crystal & symmetry & case & method & remark & result & experiment \\
\hline
SnGeSSe & R3m, rhombohedral & - & DFT (PBEsol) & without LO-TO splitting & highest optical phonon frequency at Γ 205 cm⁻¹ & - \\
RuCo2Si3 & P4/mmm, tetragonal & - & DFT (PBEsol) & - & formation energy -0.58 eV atom⁻¹ & - \\
LiBiHf2O6 & C2/m, monoclinic & under biaxial strain of +0.8% in the (001) plane & DFT (PBE) & - & conduction-band effective mass 1.57 m0 & - \\
Sr2TiNbO6 & P4/mmm, tetragonal & under biaxial strain of -0.8% in the (110) plane & DFT (PBEsol) & - & theoretical E_g 0.00 eV & - \\
Ga2InB3P6 & P3m1, trigonal & - & r2SCAN+rVV10 & - & DOS within ~0.4 eV of E_F 0.253 states/eV per atom & - \\
Sn5Ge4Si & Cm, monoclinic & uniaxial [010] strain of +2% & revTPSS & - & DOS within ~0.2 eV of E_F 0.076 states/eV per atom; E_strain 2.503 meV per atom; uniaxial stress (+ tensile, − compressive) 1.438 GPa & - \\
L10 AuAg & P4/mmm & +3% uniaxial strain along [100] & DFT (PBE) & without LO-TO splitting & highest optical phonon frequency at Γ 148 cm⁻¹ & - \\
Fe3Cu4In & Pmmm, orthorhombic & - & DFT (r2SCAN) & doubtful: it includes the strain energy of another functional's geometry & formation energy 0.16 eV atom⁻¹ & - \\
cinnabar-type HgSe & P3221, trigonal & - & hybrid DFT (HSE06) & - & theoretical E_g 1.06 eV & HgSe (F-43m): band gap 0.0 eV (zero-gap material) \\
w-BN & P63mc & -2.4% uniaxial strain along [1-100] & DFT (PBE) & - & theoretical E_g 5.01 eV & unstrained BN (hexagonal, P63/mmc): band gap 5.8 eV (298 K) \\
NbAlB4 & Pmmm, orthorhombic & under biaxial strain of +2.4% in the (100) plane & DFT (PBE) & - & DOS within ~0.2 eV of E_F 0.225 states/eV per atom; E_strain 16.18 meV per atom; mean in-plane stress σ_∥ (positive = tensile) 11.65 GPa & - \\
LuYAl2O6 & R32, rhombohedral & at 1.5 GPa & rev-vdW-DF2 & - & theoretical lowest direct band-gap energy E_dir 5.324 eV & - \\